First-principles data

* Cd2GaF7 (Pnma, No. 62), carriers: electrons: HSE06 with spin-orbit coupling where it matters, at 300 K density-of-states mass of the electrons in HSE06 0.45 mₑ
* ordered Ga0.5Al0.5Ge0.5Si0.5As (P3m1, No. 156): HSE06 with spin-orbit coupling where it matters, at 300 K density-of-states mass of the electrons in HSE06 1.36 mₑ